{"compound": "LiLu15Ti7MoO40", "space_group": "#1", "method": "DFT-r2SCAN", "bulk modulus [GPa]": 128}
{"compound": "CaRhGe3", "space_group": "#223", "method": "DFT-r2SCAN", "shear modulus [GPa]": 37, "Young's modulus [GPa]": 98}
{"compound": "FeNi12Ga2Sb(101) surface", "space_group": "#139", "method": "DFT-r2SCAN", "surface energy [J/m²]": 2.02}
{"compound": "Ni6PtGe", "space_group": "#225", "method": "DFT-r2SCAN", "net moment [μB per atom]": 0.46}
{"compound": "NaCa3MnMo3O16", "space_group": "#81", "method": "DFT-HSE06", "computed band gap [eV]": 2.26}
{"compound": "Na2ZnH2Te", "space_group": "#59", "method": "r2SCAN+rVV10", "density [g/cm³]": 3.46, "energy above competing phases [meV/atom]": 22, "cohesive energy [eV/atom]": 2.39}
{"compound": "Sr3As2S6", "space_group": "#161", "method": "r2SCAN, over all directions", "mean electron mass [electron masses]": 1.74}
{"compound": "InGa6Sb29", "space_group": "#156", "method": "r2SCAN+rVV10", "net moment [μB per atom]": 0.00}
{"compound": "TlLu7Ge4O20", "space_group": "#7", "method": "DFT-HSE06", "computed band gap with spin-orbit coupling [eV]": 3.83}
{"compound": "Li24Hf12AsN23", "space_group": "#146", "method": "DFT-r2SCAN", "bulk modulus [GPa]": 129}
{"compound": "NaBaLaSiO5", "space_group": "#46", "method": "DFT-HSE06", "computed band gap [eV]": 5.64}
{"compound": "Cs4KTiWO3F9", "space_group": "Pm", "method": "DFT-r2SCAN", "bulk modulus [GPa]": 27}
{"compound": "ReTeSe", "space_group": "#2", "method": "DFT-HSE06", "computed least direct gap [eV]": 1.38, "computed band gap with spin-orbit coupling [eV]": 1.13}
{"compound": "Sc2Ta2W3Re2", "space_group": "P-3m1", "system": "(10-10) surface", "method": "r2SCAN+rVV10", "work function [eV]": 3.64}
{"compound": "GaZr4Sn3Te2Se2", "space_group": "P21/m", "method": "DFT-r2SCAN", "volume [Å³ per atom]": 22.5}
{"compound": "CaGe(BO3)2(10-14) surface", "space_group": "#148", "system": "on: cation", "method": "DFT-r2SCAN", "adsorption energy of H2O on a metal or metalloid ion [eV]": -0.98, "adsorption energy of NH3 on a metal or metalloid ion [eV]": -1.24, "adsorption energy of H2O on a metal or metalloid ion less that of NH3 [eV]": 0.26}